Computed values

Within GGA-PBEsol, Fe2Ir in Cmcm (remark: not the ground state; doubtful) is found to have a volume of 11.5 Å³ per atom.
Within LDA, In3NAsSb in Cm (remark: doubtful: it includes the strain energy of another functional's geometry) is found to have a formation energy of -0.08 eV per atom.